First-principles data

| Compound | Space group | System | Theory | Remark | Result |
|---|---|---|---|---|---|
| Si₀.₅Ge₀.₅(100)-p(2×2) (clean, buckled dimers) | - | one impact of a neutral 25 eV Ar atom, incident along the normal, aimed at a point 0.1 Å from the highest Si atom, on a line that passes 0.10 Å from Si 0.9 Å below the top and 1.97 Å from Ge 3.1 Å below the top, slab at 0 K, depths below the host's highest atom, negative above it | r²SCAN molecular dynamics | one trajectory, not a mean | distance from the projectile to its nearest atom (at 46.7 fs) 2.53 Å; distance from the projectile to its nearest atom (at 70 fs) 2.68 Å; distance from the projectile to its nearest atom (at 113.6 fs) 3.16 Å; distance from the projectile to its nearest atom (at 155.6 fs) 2.92 Å; distance from the projectile to its nearest atom (at 197.6 fs) 3.28 Å; distance from the projectile to its nearest atom (at 233.6 fs) 4.11 Å |
| unsupported (011̄2) slab of corundum-type α-Al₂O₃ (space group R3̄c) containing 6 cation layers | - | indices defined for lattice constants 4.8, 4.8, 13.0 Å, nothing adsorbed | r²SCAN+rVV10 | not checked against measurements | surface stress along the cell's 4.75 Å edge (positive if tensile) 0.06 N/m; surface stress perpendicular to the cell's 4.75 Å edge (positive if tensile) 1.62 N/m; magnitude of the shear surface stress along the cell's 4.75 Å edge 0.00 N/m |
| Al(C₂H₅)₂(CH₃) adsorbate on Al₃Ti(110), Al-terminated | - | - | detailed balance with unit sticking on r²SCAN+rVV10//rev-vdW-DF2 | the same calculation in rev-vdW-DF2 missed its lab check on binding energies; some starts fell apart, so it may be short-lived | log10 of the desorption rate constant in s⁻¹ (200 °C) 6.1; log10 of the desorption rate constant in s⁻¹ (300 °C) 8.3; log10 of the desorption rate constant in s⁻¹ (400 °C) 9.8 |
| uncovered (0001) face of ruthenium | - | surface Ru atom (bonded to 9 Ru, and to C of the adsorbate; level with the adsorbate-free surface's top heavy atom) beside intact adsorbed HCHO, areal coverage of 0.99 per square nanometer | RPBE ΔSCF on r²SCAN+rVV10 geometries | - | core-level Ru 3d5/2 binding energy (from the Fermi level, calibrated to one measured line) 279.61 eV; core-level Ru 3d5/2 binding-energy shift (relative to the substrate's own line) -0.38 eV |
| aqueous half-reaction [PtCl3(OH)3]²⁻ + 2 H⁺ + 2 e⁻ ⇌ [PtCl3(OH)]²⁻ + 2 H2O | - | - | PBE0-D3(BJ)/SMD//B3LYP-D4 with 12 explicit outer waters | the method's mean absolute error on like measurements is 0.19 V | standard reduction potential vs SHE 1.10 V |
| bare non-crystalline InGaZnO₄ | - | surface O atom (bonded to 2 Ga, and to Al of the adsorbate; 0.4 Å below the adsorbate-free surface's top heavy atom) beside intact adsorbed AlMe2(OiPr), areal coverage of 0.86 per square nanometer | r²SCAN+rVV10 | one small patch, and a learned potential made the glass | shortest bond length O-Ga 1.88 Å; longest bond length O-Ga 1.89 Å; bond length O-Al (to the adsorbate) 1.83 Å |
| clean (110) facet of W | - | tetrakis(dimethylamido)hafnium adsorbed on a full inhibitor layer of butanoic acid (bound by nPrCOOH → C4H7O* + O* + ½ H2; 4.0 per nm²), 1.48 nm² surface unit cell | transition-state theory on rev-vdW-DF2//r²SCAN+rVV10 | not checked against measurements; with estimated vibrations | Arrhenius activation energy of molecular desorption (250 °C) 0.67 eV; log10 of the rate constant of molecular desorption in s⁻¹ (150 °C) 11.1; log10 of the rate constant of molecular desorption in s⁻¹ (250 °C) 12.7 |
| clean Cu(111) single-crystal surface | - | ordered monolayer of the alkyne C12H5F17 (R-C≡CH → RCC* + ½ H2, R = 1H,1H,2H,2H-perfluorodecyl), 3.04 molecules/nm², 1 per cell | BEEF-vdW on rev-vdW-DF2 geometries | this kind of calculation missed its lab check; such changes were mostly too negative | change in work function on coating -0.31 eV |
| gas-phase dissociative ionization e⁻ + Si(OH)(OMe)3 → Si(OH)(OMe)2⁺ + OCH3 + 2 e⁻ | - | - | r²SCAN-D4//ωB97X-D3(BJ) | not checked against measurements | thermochemical threshold energy at 0 K 11.36 eV |
| uncovered (111) face of iridium | - | surface Ir atom (bonded to 9 Ir, and to Cl of the adsorbate; level with the adsorbate-free surface's top heavy atom; one of 6 alike) beside the adsorbed product of the step TiCl3* → TiCl2* + Cl* (earlier: TiCl4 dissociates at its bond to Cl), areal coverage of 0.98 per square nanometer | r²SCAN on r²SCAN+rVV10 geometries | the product may have lower forms | Bader charge of Ir (ground state) 0.06 e; Bader charge of Ir (with the core hole, counting its charge) -0.10 e; range of the initial-state Ir 4f7/2 shifts over the like atoms (highest less lowest) 0.12 eV |
| aqueous conversion of [TiO(C2H3O2)(OH)3(H2O)]²⁻ (octahedral, singlet, ligand bound by 1 carboxyl O) to [TiO(C2H3O2)(OH)3]²⁻ (square pyramidal, singlet, ligand bound by 1 carboxyl O) | - | balanced by liquid water; ligand, in any protonation state: acetate | ωB97M-V/SMD//B3LYP-D4 with 12 explicit outer waters and a learned potential's vibrations | not checked against measurements; unsure by about 10 kJ/mol | standard Gibbs energy change at 25 °C 14.0 kJ/mol |
| a-HfO₂ (6.7 OH/nm²) | - | reaction Ru(EtCp)2 → Ru(EtCp)* + EtCp* (Ru(EtCp)2 = bis(ethylcyclopentadienyl)ruthenium), 1.19 nm² supercell, gas pressure 10 Pa | transition-state theory on optB88-vdW//r²SCAN+rVV10 | r2SCAN+rVV10 missed its lab check on sticking probabilities; crowded by its periodic images; one patch of a glass that a learned potential made; the product can fall back, so it assumes a further step that takes 1 s; the saddle may be that of another motion; with estimated vibrations | log10 of the net rate per site in s⁻¹, ignoring competing reactions (150 °C) -35.1; log10 of the net rate per site in s⁻¹, ignoring competing reactions (250 °C) -28.8; log10 of the net rate per site in s⁻¹, ignoring competing reactions (350 °C) -26.1; log10 of the net rate per site in s⁻¹, ignoring competing reactions (450 °C) -24.6 |
| SiFN(CH₃)₂ adsorbate on TaSi₂(101̄2), Si-terminated | - | - | rev-vdW-DF2 | this method missed its lab check | formation energy (against CH4(g), NH3(g), SiH4(g), HF(g) and H2(g)) -0.98 eV |
| SiFI on the silicon-terminated IrSi(011) surface, Miller index referred to axes b < a < c | - | - | optB88-vdW//rev-vdW-DF2 | the same calculation in rev-vdW-DF2 missed its lab check | formation energy (against HF(g), SiH4(g), HI(g) and H2(g)) -3.69 eV |
| interstitial O in a stack of orthorhombic Hf0.5Zr0.5O2 between TiN(111) electrodes with 5.6 more O per nm² | - | 5.5 Å from the electrode's outer plane at interface 1, in the orthorhombic Hf0.5Zr0.5O2, 6.3×10¹³ per cm² | DFT-HSE06 | one site in one model; run without spin | charge state at the electrode's Fermi level -2 e; number of Bader electrons that the electrode gains from the defect -0.89; length of the O atom's shortest bond, to Zr 2.07 Å; Bader charge of the O atom -1.31 e |
| alpha-Ga₂O₃ | R3̄c | W interstitial defect | DFT-r2SCAN | the spin is unsure; a lower state may be missing | unpaired electrons (charge +6) 0.0; unpaired electrons (charge +5) 1; unpaired electrons (charge +4) 0.0; unpaired electrons (charge +3) 1; unpaired electrons (charge +2) 2; local moment on the W atom (charge +5, in its PAW sphere) 0.71 μB |
| gaseous Al(CF3)3 | - | name: tris(trifluoromethyl)aluminium | binary-encounter-Bethe (BEB) theory on Hartree-Fock orbitals with an ωB97M-V threshold | not checked against measurements | total electron-impact ionization cross section at 100 eV 14.2 Å²; total electron-impact ionization cross section at 200 eV 13.4 Å²; total electron-impact ionization cross section at 500 eV 9.03 Å²; total electron-impact ionization cross section at 1000 eV 5.80 Å² |
| In-Ga-Zn oxide (amorphous, 2:1:2 metal atomic ratio) | - | Zn atom (bonded to 4 O; 3.60 Å from the defect) at an O vacancy holding one H (charge +1; as H on metal; the missing O was bonded to 2 In and 2 Zn; nearest metals In at 2.1 Å, In at 2.3 Å, Zn at 2.5 Å, Zn at 3.1 Å and In at 3.7 Å) | DFT-r2SCAN | not checked against measurements; a learned potential made the glass; without the cell's charged background, about 0.2 eV higher per unit of positive charge; with the core hole its sign may differ | initial-state Zn 1s binding-energy shift (relative to its element's mean in the defect-free film) -0.54 eV; initial-state Zn 1s binding-energy shift (relative to the same atom without the defect) -0.09 eV |
| isolated system of one neutral boron atom and one neutral xenon atom | - | lowest-energy state found, classical scattering from the repulsive branch, as a function of c.m. collision energy | scalar-relativistic CCSD(T) | not checked against measurements; less sure, as one determinant describes the pair poorly | momentum-transfer cross section (at 300 eV) 1.65 Å²; momentum-transfer cross section (at 1000 eV) 0.738 Å²; momentum-transfer cross section (at 3000 eV) 0.307 Å² |
| 1,3-dimethylimidazol-2-ylidene adsorbed on bare TiN(100) | - | molecular adsorption, coverage 0.86 nm⁻² | r²SCAN+rVV10 | this method missed its lab check | adsorption energy (negative if bound) -1.58 eV |
| Pt5ZnAs | P4/mmm | r2SCAN structure | HSE06 + Boltzmann transport with a constant mean free path | the same calculation in r2SCAN missed its lab check | apparent carrier density from the size of the mean Hall coefficient at 295 K 1.32 ×10²² cm⁻³; Hall mobility at 295 K per nm of mean free path 3.03 cm²/(V s) |
| SiO2 on Si(111) | - | O vacancy (charge 0; 3.8 Å into the amorphous SiO2 from the interface; nearest its centre are Si at 1.4 Å, Si at 1.4 Å and O at 2.4 Å) in a stack | PBEsol on HSE06 geometries | atoms' shifts narrowly missed their lab check; one small model of the interface | initial-state O 1s binding-energy shift caused by the defect (one atom 3.3 Å from the defect's centre) 0.06 eV; initial-state Si 2p binding-energy shift caused by the defect (one atom 3.6 Å from the defect's centre) 0.05 eV; initial-state Si 2p binding-energy shift caused by the defect (one atom 3.7 Å from the defect's centre) 0.01 eV; initial-state O 1s binding-energy shift caused by the defect (one atom 3.8 Å from the defect's centre) 0.04 eV; initial-state Si 2p binding-energy shift caused by the defect (one atom 3.8 Å from the defect's centre) 0.07 eV; initial-state Si 2p binding-energy shift caused by the defect (one atom 3.9 Å from the defect's centre) 0.06 eV |
| orthorhombic Hf₀.₅Zr₀.₅O₂(100) slab supported on non-crystalline SiO₂ | - | Hf atom (bonded to 6 O at 2.10 to 2.34 Å and 1 Si at 2.83 Å; 1.9 Å from the defect's centre; 1.3 Å into the orthorhombic Hf0.5Zr0.5O2 from the interface) at an O vacancy (charge -1; spin moment 1 μB; 0.3 Å into the orthorhombic Hf0.5Zr0.5O2 from the interface) in a stack | PBEsol ΔSCF on HSE06 geometries | atoms' shifts narrowly missed their lab check; one small model of the interface; the alloy is an ordered stand-in; the frozen core made Hf's shifts 21% too large in test molecules | initial-state part of the Hf 4f shift (relative to the same atom without the defect) -0.45 eV; final-state (screening) part of the Hf 4f shift (relative to the same atom without the defect) -0.60 eV |
| the reaction C2* → 2 C* on Sc/Si-terminated ScSi(010) (axes c < a < b) | - | - | r²SCAN+rVV10//rev-vdW-DF2 | the same calculation in rev-vdW-DF2 missed its lab check | activation barrier from the adsorbed reactant 2.66 eV |
| interstitial O in amorphous Ga-Zn-O with an Ga/Zn atomic ratio of 1/2 | - | site hosting a peroxo group at defect charge 0, one O having Ga and Zn neighbors at 1.89 and 2.03 Å respectively, its partner three Zn at 2.05, 2.23 and 2.24 Å | HISS | a learned potential made the glass; not checked against measurements, and a related check on crystals missed; a single hole may be bound too weakly; one site in one model | transition level below conduction band (0/-1) 1.65 eV; transition level below conduction band (-1/-2) 1.97 eV; transition level above valence band (0/-1) 2.01 eV; transition level above valence band (-1/-2) 1.70 eV |
| HF(ads) on clean Re(0001) | - | molecular adsorption, coverage 0.95 nm⁻² | rev-vdW-DF2 | the same calculation in r2SCAN+rVV10 missed its lab check | adsorption energy (negative if bound) -0.24 eV |
| amorphous SiO2 with 4.1 OH per nm² | - | reaction O-H* + WCl5 → O-WCl4* + HCl at a full inhibitor layer of acetic acid (bound by AcOH + OH* → C2H3O2* + H2O; 3.4 per nm²), 1.45 nm² cell | HSE06-D3(BJ)//r²SCAN+rVV10 | not checked against measurements; one patch of a glass that a learned potential made; the slab has a lower form | transition-state energy (relative to the separated reactants) 1.49 eV; activation barrier (from the adsorbed state) 2.76 eV; shift of the transition-state energy by the inhibitor (inhibited less uninhibited surface, each at its best site) 2.04 eV; reaction energy (from the separated reactants to the adsorbed products) 1.20 eV; reaction energy (from the separated reactants to the separated products) -0.18 eV |
| gas-phase dissociative electron attachment e⁻ + RhCp(C2Me2) → Rh(C2Me2)⁻ + Cp | - | C2Me2: 2-butyne | ωB97M-V//ωB97X-D3(BJ) | not checked against measurements | thermochemical threshold energy at 0 K 3.38 eV |
| Si at the Mo(110)/TiN(111) coincidence interface with N-terminated TiN | - | 1 solute per 0.98 nm², 14:13 surface unit cell match, twist angle 0.8°, TiN strain 0.2% and -2.7% | DFT-PBEsol | the same calculation in r2SCAN missed its lab check; an idealized interface, with no sites tried inside the TiN; the fracture surfaces are metastable | Rice-Wang change in the work of separation per solute atom (negative if embrittling) (solute on the TiN fracture surface) -1.79 eV |
| interstitial hydrogen near the interfaces of SiO₂ on the polar basal faces of 4H-SiC | - | 1.6 Å into the amorphous SiO2 from interface 1, the Si face, (0001), of 4H-SiC against SiO2, bonded to 1 O at charge +1, bonded to 1 Si at charge -1 | TASK | one site in one model; shallow levels aren't counted; its depth differs with its charge | stable charge with the Fermi level at the VBM of 4H-SiC 1 e; stable charge with the Fermi level at the CBM of 4H-SiC -1 e |
| Si-doped wurtzite Al₀.₆₇Sc₀.₃₃N with Si on 18.8% of cation sites and charge-compensating vacancies on 6.25% of cation sites | - | fully relaxed, single Al₂₀Sc₁₆Si₉N₄₈ SQS, single domain | DFT-HSE06 | the same calculation in r2SCAN+rVV10 missed its lab check | piezoelectric constant d33 23.9 pm/V; piezoelectric constant d31 -8.0 pm/V; piezoelectric constant d15 -1.7 pm/V; piezoelectric constant d33,f of a clamped film (along c) 13.85 pm/V |
| a free-standing (100) film of 8 cation layers cut from tetragonal (P42/nmc) ZrO2 | - | indexed on a 3.6 × 3.6 × 5.2 Å cell, at +3% biaxial strain, bare | r²SCAN+rVV10 | not checked against measurements; the film left that phase as it relaxed, and what it became depends on the search | excess stress per face along the cell's 5.36 Å edge (positive if tensile) -5.95 N/m; excess stress per face perpendicular to the cell's 5.36 Å edge (positive if tensile) 8.61 N/m; magnitude of the shear excess stress per face along the cell's 5.36 Å edge 0.04 N/m |